r2SCAN run on wurtzite GaN (space group P63mc), Be on Ga's site next to a vacancy of Ga, in the lowest form on its migration path (remark: the pair may not be bound; a rival form or path lies close; an unsure charge correction; not checked against measurements) finished: ΔV_rel (q = -4, E_F = E_V) = -1.3 Å³, V_rel (q = -4, E_F = CBM) = -24.1 Å³
RPBE on r²SCAN geometries run on bare monoclinic HfO2(-111) slab, one impact of a neutral 50 eV Ar atom, incident along the normal, aimed at a point 0.1 Å from the highest Hf atom, on a line that passes 1.69 Å from O at the top and 0.10 Å from Hf 0.9 Å below the top, slab at 0 K, at the moment of the greatest force on the projectile (remark: not checked against measurements; the pseudopotentials make the closest collision's repulsion too high; one trajectory, not a mean) finished: potential energy relative to the slab at rest and the projectile at infinity = 42.17 eV
transition-state theory on ωB97M-V//r²SCAN+rVV10 run on hydroxylated m-ZrO2(-111) slab carrying 4.5 bridging OH per nm², reaction O-H* + Ru(tmm)(CO)3 → O-Ru(CO)3(tmm·H)* (Ru(tmm)(CO)3 = tricarbonyl(trimethylenemethane)ruthenium) at a full inhibitor layer of butylphosphonic acid (bound by BuPO3H2 + OH* → PC4H10O3* + H2O; 4.5 per nm²), less one molecule per cell,, at a gas pressure of 10 Pa, in a 1.33 nm² simulation cell (remark: not checked against measurements; a higher saddle may lie on the way; from a constrained structure, not a true saddle; the product can fall back, so it assumes a further step that takes 1 s; the reference layer relaxed to a lower form; the true top may be higher; with estimated vibrations) finished: log10 of the net rate per site in s⁻¹ at 150 °C, ignoring competing reactions = -33.7, log10 of the net rate per site in s⁻¹ at 250 °C, ignoring competing reactions = -29.6, log10 of the net rate per site in s⁻¹ at 350 °C, ignoring competing reactions = -27.0
RPBE on PBEsol geometries run on W (space group Im-3m), substitutional Ta on the W site at the 1/2⟨111⟩ edge dislocation, b = 1/2⟨111⟩, ξ ∥ ⟨112⟩, (110) glide plane, defect repeated periodically every 7.7 Å along the line (remark: the same calculation in r2SCAN missed its lab check) finished: segregation energy to the dislocation, sign chosen so that positive means attraction = 0.37 eV
scalar-relativistic Hartree-Fock run on neutral K atom interacting with a neutral As atom in vacuum, most stable electronic state found, E = 0 for the dissociated atoms (remark: not checked against measurements) finished: energy relative to the separated atoms at R = 0.2 Å = 11538.3 eV, energy relative to the separated atoms at R = 0.25 Å = 7045.7 eV, energy relative to the separated atoms at R = 0.3 Å = 4566.9 eV, energy relative to the separated atoms at R = 0.35 Å = 3130.5 eV, energy relative to the separated atoms at R = 0.4 Å = 2250.4 eV, energy relative to the separated atoms at R = 0.45 Å = 1652.4 eV
rev-vdW-DF2 run on reaction Mo(C6H6)(CO)3(g) + 3/2 O2(g) → Mo(s) + C6H6(g) + 3 CO2(g) (remark: this method missed its lab check, putting depositions too far uphill) finished: reaction energy from total electronic energies = -7.25 eV, free energy change of the reaction at 200 °C, 1 bar of each gas = -7.97 eV, free energy change of the reaction at 300 °C, 1 bar of each gas = -8.13 eV, free energy change of the reaction at 400 °C, 1 bar of each gas = -8.28 eV
r2SCAN run on amorphous Al2O3 MIM capacitor with Mo(110) electrodes, O atom (bonded to 2 Al at 1.70 to 1.80 Å and 1 Mo at 2.37 Å; 2.4 Å into the amorphous Al2O3 from the electrode's outer plane) in a stack (remark: one small model of the interface; the stack has a lower, rebuilt form) finished: oxygen net charge from Bader partitioning of the ground-state density = -1.64 e, screening charge (electrons gained) on the core-hole atom in bands within roughly 1 eV of E_F = -0.02
r²SCAN-D4//ωB97X-D3(BJ) run on the gas-phase dissociative electron attachment e⁻ + WHCl → WH⁻ + Cl (remark: not checked against measurements) finished: 0 K thermochemical threshold energy = 3.65 eV
HSE06 run on beta-Ga2O3 (space group C2/m), pair made of C on the O site and H at an interstitial site, charge 0, spin 1/2, on the O site with 3 Ga at a mean 1.91 Å, about Cs symmetry, nucleus: Ga with 4 O at 1.83 to 1.87 Å, 3.51 Å from the atom with the most spin, mean of 2 alike (remark: this charge is never the stable one; the isotropic part lacks core polarization) finished: ⁶⁹Ga A-tensor eigenvalue of least magnitude = -7.03 MHz, ⁶⁹Ga principal hyperfine coupling constant (second largest in magnitude) = -7.89 MHz, ⁶⁹Ga A-tensor eigenvalue of largest magnitude = -7.95 MHz
rev-vdW-DF2 on r²SCAN+rVV10 geometries run on one Zn atom on free-standing graphene with a divacancy whose 4 rim atoms are replaced by N and O in turn (remark: the same calculation in r2SCAN+rVV10 missed its lab check) finished: binding energy at the global-minimum site with respect to the free atom, positive if bound = 0.48 eV, penetration transition-state energy vs. free atom = -0.11 eV, ΔE at the most stable site, relative to an adatom on the defect-free sheet = -0.35 eV, saddle-point energy for permeation through the sheet, relative to an adatom on the pristine sheet = 0.02 eV
HSE06 on r²SCAN geometries run on amorphous InGaZnO_x (In/Ga/Zn molar ratio 3/1/2), In atom (neighbours O at 2.11, 2.13, 2.30, 2.32 and 2.33 Å; H at 1.82 Å; nearest metal Zn at 3.03 Å; 1.82 Å from the defect) at an O vacancy holding two H (charge 0; as two H on metals; the missing O was bonded to 4 In; nearest metals In at 1.9 Å, In at 2.2 Å, In at 2.4 Å, In at 2.4 Å and Ga at 3.4 Å) (remark: such values missed their lab check, which had only other elements; a learned potential made the glass; the sign means little, as η is near 1) finished: ¹¹⁵In NQCC (C_Q) = 295 MHz, η (EFG) = 0.90
rev-vdW-DF2//r²SCAN+rVV10 run on H-covered Ru(0001) at a coverage of 23.8 H atoms/nm², starting from the clean surface, reaction 1/2 H2(g) → H(surface), periodic surface cell, 0.76 nm² in area (remark: r2SCAN+rVV10 missed its lab check) finished: mean energy change of the reaction on going from zero to this coverage = -0.25 eV, ΔE_r averaged over the coverage interval starting at 15.9 nm⁻² and ending at this coverage = 0.35 eV